Computed values

ωB97M-V//ωB97X-D3(BJ) run on gaseous WO2(OH), name: hydroxodioxotungsten (remark: not checked against measurements) finished: IE_v = 9.79 eV, adiabatic ionisation energy = 9.21 eV, EA_v = 2.03 eV, EA (adiabatic) = 2.21 eV, vertical photodetachment energy of the anion = 2.36 eV
PBE0-D3(BJ)//ωB97X-D3(BJ) run on gaseous Te(tBu), name: (tert-butyl)tellurium (remark: not checked against measurements) finished: IE_v = 7.95 eV, adiabatic ionisation energy = 7.89 eV, EA_v = 1.68 eV, EA (adiabatic) = 1.74 eV, vertical photodetachment energy of the anion = 1.75 eV